Calculated properties

## Nb2W2S7Se [P3m1], Sb substituting for S (site 7 of 7), 14.3% Sb
DFT (LDA) results
density of states within about 0.4 eV of the Fermi level: 0.326 states/eV per atom

## AgFeS2O8 [C2/m]
PBEsol+DMFT results
remark: not the ground state
largest lasting moment of a d shell in the paramagnet: 4.740 μB
largest instantaneous moment of a d shell: 4.765 μB

## tetragonal IrPt8(110) [I4/mmm], 11.7 Å thin film
optB88-vdW results
density of states within about 0.2 eV of the Fermi level: 1.917 states/eV per atom

## Zr2Sn3S3Se7 [Cm]
DFT-r2SCAN results
remark: doubtful: it includes the strain energy of another functional's geometry
formation energy: -0.87 eV/atom